compound; case; method; remark; reverse barrier referenced to the products adsorbed separately [eV]
dissociation of adsorbed SiHCl3 into SiHCl2* and Cl* on Si-terminated Mo3Si(110) bearing 3.7 PF3 per nm²; 1.35 nm² of surface per periodic cell; RPBE//rev-vdW-DF2; a lower path, on which other bonds change too, may exist; 0.86